{"compound": "CuZnSn", "space_group": "Fmmm", "method": "PET-MAD-S 1.6 (machine-learned potential)", "incompressibility [GPa]": 66}
{"compound": "InN", "space_group": "F-43m", "method": "r2SCAN", "incompressibility [GPa]": 140, "expt.": "InN (wurtzite, P63mc): bulk modulus = 144 GPa (X-ray diffraction)"}
{"compound": "InAlAsSb", "space_group": "Pmm2", "method": "PET-OMAD-S (machine-learned potential)", "incompressibility [GPa]": 52}
{"compound": "RuPd", "space_group": "P4/mmm", "method": "PBE", "incompressibility [GPa]": 237}
{"compound": "CaZrCo4Si4", "space_group": "C2/m", "method": "MACE-MPA-0 (machine-learned potential)", "incompressibility [GPa]": 152}
{"compound": "LaYCl₆", "space_group": "P6̄", "method": "PBEsol", "incompressibility [GPa]": 40}
{"compound": "CoCuAl", "space_group": "F-43m", "method": "PBE", "remark": "doubtful", "incompressibility [GPa]": 110}
{"compound": "ThFe₂CSi", "space_group": "Cmcm", "method": "MACE-MPA-0 (machine-learned potential)", "incompressibility [GPa]": 151}
{"compound": "RuFe₂Ni", "space_group": "P4/mmm", "method": "PBE", "incompressibility [GPa]": 142}
{"compound": "Pt₃Au", "space_group": "Pm3̄m", "method": "PBEsol", "incompressibility [GPa]": 261}
{"compound": "L12 AgPd₃", "method": "EAM (force field)", "incompressibility [GPa]": 172}
{"compound": "Y₄P₃S", "space_group": "Pm3̄m", "method": "PBE", "incompressibility [GPa]": 89}